## CuGeAsSe (space group R3m)
r2SCAN+rVV10 results
formation energy: -0.18 eV atom⁻¹